Q: What does DFT (r2SCAN) give for the (11-21) surface of Mg32TeSe25S6 [P-6m2, no. 187]?
A: The surface energy γ is 0.61 J m⁻².

Task: estimate the DFT (r2SCAN) result for the (001) surface of Y2MgAs2Te [P4/nmm, no. 129].
Answer: surface energy γ 0.16 J m⁻²

Task: estimate the DFT (r2SCAN) result for the (011) surface of CaMnO3 [Pnma].
Answer: surface energy γ 1.49 J m⁻²

Q: What does DFT (r2SCAN) give for the (0001) surface of Cu2Hg5Ti4Te6S2 [P-3m1, no. 164]?
A: The surface energy γ is 0.04 J m⁻².

Q: What does r²SCAN+rVV10 give for the (121) surface of Na5Mg10In4GaTe20 [I-4, no. 82]?
A: The surface energy γ is 0.44 J m⁻².

Q: What does DFT (r2SCAN) give for the (10-1) surface of La2AlN3 [C2/c, no. 15]?
A: The surface energy γ is 1.23 J m⁻².

Q: What does DFT (r2SCAN) give for the (110) surface of Y3Zr2Sn2Sb [Cmcm, no. 63]?
A: The surface energy γ is 1.17 J m⁻².

Task: estimate the DFT (r2SCAN) result for the (10-11) surface of PaAlC2 [P3m1, no. 156].
Answer: surface energy γ 1.13 J m⁻²